At the DFT (PBEsol) level, BaSrNi2Sn2 (space group Cm) (1 + 1 superlattice) shows an E_form of -0.48 eV/atom.
According to rVV10, LuTaS4 (space group P2/m) has an E_form of -1.47 eV/atom.
At the MACE-MPA-0 (machine-learned potential) level, Sr2VO3 (space group P-3m1) (remark: not the ground state) shows a bulk elastic modulus of 109 GPa.
At the DFT-LDA level, a sheet of Pb2Bi2S5 (bilayer, parallel stacking, S over Bi) shows a VBM depth below vacuum of 6.24 eV.
At the HSE12 level, CdHgTe2 (space group P3m1) (1/1 superlattice) shows a calculated band-gap energy of 0.85 eV.
At the BEEF-vdW level, zinc germanium diphosphide (space group R3m) shows a density of states N(E) averaged over approximately E_F ± 0.4 eV of 0.129 states/eV per atom.
At the DD-RSH-CAM level, SiGeO4 (space group P2_1) (4/4 superlattice) shows a calculated band-gap energy of 9.06 eV.
At the rMS-RPBEl level, Mo4AlRuN2 (space group P-6m2) (1/1 superlattice) (remark: doubtful: it includes the strain energy of another functional's geometry) shows an E_form of -0.12 eV/atom.
According to PET-MAD-S 1.6 (machine-learned potential), NbMoAs2 (space group C2) (3/3 superlattice) has an E_form of -0.51 eV/atom.
According to TM, CdHgSe2 (space group P4/mmm) (1/1 superlattice) has a density of states N(E) averaged over approximately E_F ± 0.4 eV of 0.307 states/eV per atom.
At the PET-MAD-S 1.6 (machine-learned potential) level, NbAu4Ag (space group P4/mmm) shows an E_form of -0.09 eV/atom.
At the HSE06 hybrid DFT level, Gd2B3C2 (space group Cmmm) shows a net spin moment of 2.06 μ_B/atom.
According to r2SCAN meta-GGA, YCu3AsP (space group P-3m1) (2/2 superlattice) has a density of states N(E) averaged over approximately E_F ± 0.4 eV of 0.092 states/eV per atom.
According to DFT (PBEsol), AuB2 (space group P6/mmm) has a density of states N(E) averaged over approximately E_F ± 0.4 eV of 0.335 states/eV per atom.
At the r2SCAN meta-GGA level, BaCa2Zn2In2 (space group R-3m) shows a mean atomic volume of 29.8 Å^3/atom.
At the HSE06 hybrid DFT level, GdLuO3 (space group P3m1) (1/1 superlattice) shows a net spin moment of 1.40 μ_B/atom.